First-principles data

Crystal	Space group	System	Method	Result	experiment
Sb2Sn2Te5	P-3m1	-	v2-sregTM	computed widest gap near the Fermi level 0.381 eV; computed gap between filled and empty levels 0.381 eV	-
ordered AlP0.2Sb0.8	I-4	neutral antisite Sb on the P sublattice (Sb_P), supercell of 40 atoms	DFT (PBEsol)	computed widest gap near the Fermi level 1.020 eV; computed gap between filled and empty levels 1.020 eV	-
ordered Mg0.5Zn0.5O	Pmc21	neutral Mg monovacancy (V_Mg) (site 1 of 2), supercell of 32 atoms	r²SCANh	computed widest gap near the Fermi level 1.839 eV; computed gap between filled and empty levels 0.335 eV; net spin moment of the cell 2 μB; largest spin moment on one atom 0.504 μB	Mg0.5Zn0.5O (alloy): band gap 4.5 eV (film)
chalcopyrite copper aluminum diselenide	-	Ru substituting for Cu (Ru_Cu), 1/8 substitution	hybrid DFT (HSE06)	computed widest gap near the Fermi level 1.858 eV; computed gap between filled and empty levels 1.858 eV; net spin moment of the cell 3 μB; largest spin moment on one atom 2.162 μB	undoped CuAlSe2 (I-42d): band gap 2.67 eV (direct)